At the DFT (r2SCAN) level, a (332) slab of Zr2Pt (I4/mcm) shows an E_surf of 1.88 J/m^2.

At the DFT (r2SCAN) level, the (332) surface of Nb2Si (I4/mcm) shows an E_surf of 2.56 J/m^2.